Calculated properties

## orthorhombic perovskite CaCrO3
r2SCAN+U results
shear modulus G: 108 GPa
elastic modulus: 274 GPa

## Ge2Ni3Sn (P6/mmm)
r2SCAN results
theoretical energy gap: 0.00 eV

## lead titanate (R-3)
HSE06 results
formation energy from the elements: -2.39 eV/atom
experiment: PbTiO3 (tetragonal, P4mm): formation enthalpy = -1145.2 kJ/mol (298 K)

## In2Li3Pt2Y (R3m)
r2SCAN results
density: 8.45 g cm⁻³
energy relative to competing phases: 34 meV per atom
E_coh: 3.85 eV/atom
DOS at the Fermi level: 0.40 per eV per atom

## AsBeGaTe (R3m)
r2SCAN results
bulk modulus K: 65 GPa

## Sb3ScTe6 (R-3m)
r2SCAN+rVV10 results
formation energy from the elements: -0.45 eV/atom

## As2GaNaSr4Te3 (P21/c), (203) face
r2SCAN results
IP: 4.10 eV

## ClGaTe (Pnnm)
HSE06 results
theoretical min. direct gap: 3.16 eV
bandgap calculated with spin–orbit coupling (SOC): 2.91 eV